Simulation summary

We ran DFT-LDA on rhombohedral Pb₄GeSe₂Te₃ (space group R3m, no. 160) (keeping the Pb₄SnSe₂Te₃ lattice) and found that its computed band gap is 0.48 eV.
When cubic GaIrFeHf (space group F4̄3m, no. 216) is calculated with DFT (PBEsol), the lowest q = 0 optical phonon frequency ν_opt (minus sign if imaginary) is 181.4 cm^-1.
We ran vdW-DF on tetragonal ZnSrSi₂N₄ (space group I4̄, no. 82) (remark: doubtful: it includes the strain energy of another functional's geometry) and found that its E_f is -1.01 eV atom⁻¹.
We ran r2SCAN meta-GGA on tetragonal BaKSeCl (space group P4/mmm, no. 123) and found that its cell length a is 4.607 Å, its c lattice constant is 6.498 Å, its density ρ is 3.502 g cm⁻³ and its average nearest-neighbor distance is 3.249 Å.
We ran r2SCAN+D3(BJ) on cubic SnIrHfLi (space group F4̄3m, no. 216) and found that its ε(0) is 24.7.
When cubic scandium mononitride (+1.5% (110) biaxial strain) is calculated with HSE06 hybrid DFT, the lowest q = 0 optical phonon frequency ν_opt (minus sign if imaginary) is 264.7 cm^-1.
When monoclinic CaAs₂ (space group P2₁/m, no. 11) is calculated with SevenNet-0 (machine-learned potential) (remark: doubtful: it relaxed to a cell whose proportions differ from the given one's by over 8%), the lowest q = 0 optical phonon frequency ν_opt (minus sign if imaginary) is 52.43 cm^-1.
When AuPd (space group P-6m2) is calculated with DFT (PBEsol) (remark: doubtful), the cell volume per atom is 15.8 Å³/atom.